First-principles data

Crystal; Space group; Case; Functional; Remark; Result
a-In–Ga–Zn–O with cation ratio In:Ga:Zn = 3:1:1; -; "Ga atom (neighbours O at 1.88, 1.99, 2.03 and 2.06 Å; H at 1.58 Å; nearest metal Zn at 2.92 Å; 1.58 Å from the defect) at an O vacancy holding one H (charge +1; as H on metal; the missing O was bonded to 1 In and 2 Ga; nearest metals Ga at 1.9 Å, Ga at 2.2 Å, In at 2.8 Å, In at 3.4 Å and In at 3.5 Å)"; LAK ΔSCF on r2SCAN geometries; "not checked against measurements; a learned potential made the glass; without the cell's charged background, about 0.2 eV higher per unit of positive charge"; core-level Ga 2p binding-energy shift (relative to its element's mean in the defect-free film) -0.32 eV
amorphous In-Ga-Zn oxide (In:Ga:Zn = 2:1:2); -; "Ga atom (neighbours O at 1.86, 1.94, 1.95 and 2.01 Å; H at 1.71 Å; nearest metal Zn at 2.87 Å; 1.71 Å from the defect) at an O vacancy holding one H (charge -1; as H on metal; the missing O was bonded to 2 In and 1 Ga; nearest metals Ga at 1.6 Å, In at 1.6 Å, In at 2.8 Å, Ga at 3.2 Å and Zn at 3.5 Å)"; LAK ΔSCF on r2SCAN geometries; "not checked against measurements; a learned potential made the glass; it may ionize in a larger cell; metals trap two of the electrons, and in HSE06 such forms are almost never as stable as charge +1; without the cell's charged background, about 0.2 eV higher per unit of positive charge"; core-level Ga 2p binding-energy shift (relative to its element's mean in the defect-free film) -0.30 eV
α-GaN; -; Re replacing Ga (Re_Ga), charge +4, atom: Ga with 4 N at 1.90 to 2.14 Å, 3.3 Å from the defect; r2SCAN ΔSCF; such values missed their lab check, which had only other elements; "core-level Ga 2p binding-energy shift (relative to the perfect crystal) 1.79 eV; initial-state part of the Ga 2p shift (relative to the perfect crystal) 1.85 eV; final-state (screening) part of the Ga 2p shift (relative to the perfect crystal) -0.06 eV"
amorphous InGaZnO4 (cooled at 3 K/ps); -; "Ga atom (neighbours O at 1.85, 1.88, 1.92, 1.94 and 2.23 Å; nearest metal Zn at 2.91 Å; 2.34 Å from the defect) at an O vacancy (charge +2; the missing O was bonded to 2 In and 1 Ga; nearest metals Ga at 2.3 Å, In at 2.5 Å, Zn at 2.6 Å, In at 2.9 Å and Zn at 3.2 Å)"; HSE06 ΔSCF on r2SCAN geometries; "not checked against measurements; a learned potential made the glass; includes a lasting rearrangement of the glass; without the cell's charged background, about 0.2 eV higher per unit of positive charge"; core-level Ga 2p binding-energy shift (relative to its element's mean in the defect-free film) 0.38 eV
amorphous Ga-Zn oxide (Ga:Zn = 1:5); -; "Ga atom (with a share of the trapped electrons; neighbours O at 1.83, 1.88 and 1.97 Å; nearest metal Ga at 2.42 Å; 1.53 Å from the defect) at an O vacancy (charge 0; the missing O was bonded to 2 Ga and 1 Zn; nearest metals Ga at 1.3 Å, Ga at 1.5 Å, Zn at 2.6 Å, Zn at 3.1 Å and Zn at 3.1 Å)"; r2SCAN ΔSCF; "not checked against measurements; a learned potential made the glass"; core-level Ga 2p binding-energy shift (relative to its element's mean in the defect-free film) -0.47 eV
fully strained Al0.25Ga0.75N epilayer on GaN(0001); -; "Ga atom (bonded to 3 N at 1.97 to 2.08 Å and 1 Ga at 2.67 Å; 1.8 Å from the defect's centre; 3.5 Å into the GaN from the interface at the Ga face (0001) of GaN) at an N vacancy (charge -1; 4.2 Å into the GaN from the interface at the Ga face (0001) of GaN) in a stack"; PBEsol ΔSCF on HSE06 geometries; "atoms' shifts narrowly missed their lab check; one small model of the interface; the alloy is an ordered stand-in"; "core-level Ga 2p binding-energy shift (relative to the same atom without the defect) -0.79 eV; initial-state part of the Ga 2p shift (relative to the same atom without the defect) -0.29 eV; final-state (screening) part of the Ga 2p shift (relative to the same atom without the defect) -0.50 eV"
indium gallium oxide (amorphous, 1 In per 5 Ga); -; "Ga atom (with a share of the trapped electrons; neighbours O at 1.91, 1.92 and 1.96 Å; nearest metal Ga at 2.48 Å; 1.51 Å from the defect) at an O vacancy (charge 0; the missing O was bonded to 3 Ga; nearest metals Ga at 1.5 Å, Ga at 1.5 Å, Ga at 3.4 Å, Ga at 3.7 Å and Ga at 3.7 Å)"; HSE06 ΔSCF on r2SCAN geometries; "not checked against measurements; a learned potential made the glass; includes a lasting rearrangement of the glass"; core-level Ga 2p binding-energy shift (relative to its element's mean in the defect-free film) -0.48 eV
wurtzite AlN; P63mc; C on N's site next to Ga on Al's site, charge -1, atom: Ga with 1 C at 1.92 Å and 3 N at 1.98 to 1.99 Å, part of the defect; r2SCAN ΔSCF; such values missed their lab check, which had only other elements; "core-level Ga 2p binding-energy shift (relative to Ga on Al's site at charge 0) -1.14 eV; initial-state part of the Ga 2p shift (relative to Ga on Al's site at charge 0) -0.99 eV; final-state (screening) part of the Ga 2p shift (relative to Ga on Al's site at charge 0) -0.15 eV"
zinc blende GaP; -; In replacing Ga (In_Ga), charge 0, atom: Ga with 4 P at 2.35 to 2.36 Å, 3.9 Å from the defect; r2SCAN ΔSCF; "such values missed their lab check, which had only other elements; one k-point can split like atoms by about 0.3 eV"; "core-level Ga 2p binding-energy shift (relative to the perfect crystal) 0.00 eV; initial-state part of the Ga 2p shift (relative to the perfect crystal) 0.00 eV; final-state (screening) part of the Ga 2p shift (relative to the perfect crystal) 0.00 eV"
amorphous In-Ga oxide (In:Ga = 2:1); -; "metal with a share of the trapped electrons at an O vacancy holding one H (charge -1; with two electrons trapped on metals)"; HSE06 ΔSCF on r2SCAN geometries; "not checked against measurements; a learned potential made the glass; without the cell's charged background, about 0.2 eV higher per unit of positive charge; most sites may ionize in a larger cell; some sites aren't minima in HSE06; some sites include a lasting rearrangement of the glass; most sites are probably less stable than at charge +1"; "core-level Ga 2p binding-energy shift (relative to its element's mean in the defect-free film, mean over 16 sites where that is Ga) -0.61 eV; core-level Ga 2p binding-energy shift (relative to its element's mean in the defect-free film, lowest of 16 sites where that is Ga) -0.98 eV; core-level Ga 2p binding-energy shift (relative to its element's mean in the defect-free film, highest of 16 sites where that is Ga) -0.31 eV; core-level Ga 2p binding-energy shift (relative to its element's mean in the defect-free film, mean over the 11 sites where it's bonded to 3 O) -0.59 eV; core-level Ga 2p binding-energy shift (relative to its element's mean in the defect-free film, mean over the 4 sites where it's bonded to 4 O) -0.66 eV; core-level In 3d binding-energy shift (relative to its element's mean in the defect-free film, mean over 26 sites where that is In) -0.45 eV"
amorphous Ga-Zn oxide (Ga:Zn = 5:1); -; "Ga atom (neighbours O at 1.81, 1.83 and 1.85 Å; H at 1.67 Å; nearest metal Ga at 2.83 Å; 1.67 Å from the defect) at an O vacancy holding two H (charge +2; as one H on metal and a hydroxyl; the missing O was bonded to 3 Ga; nearest metals Ga at 1.8 Å, Ga at 1.8 Å, Ga at 2.5 Å, Ga at 3.3 Å and Ga at 3.4 Å)"; LAK ΔSCF on r2SCAN geometries; "not checked against measurements; a learned potential made the glass; without the cell's charged background, about 0.2 eV higher per unit of positive charge"; core-level Ga 2p binding-energy shift (relative to its element's mean in the defect-free film) 0.75 eV
β-Ga2O3; C2/m; C on O's site next to interstitial Li, charge +1, on the O site with 3 Ga at 1.84 to 1.94 Å, atom: Ga with 3 O at 1.82 to 1.93 Å, 1 C at 1.93 Å and 1 Li at 2.47 Å, 1.9 Å from the defect; HSE06 ΔSCF on r2SCAN geometries; such values missed their lab check, which had only other elements; "core-level Ga 2p binding-energy shift (relative to the same site in the perfect crystal) -0.04 eV; core-level Ga 2p binding-energy shift (relative to the mean over Ga's sites in the perfect crystal) 0.00 eV"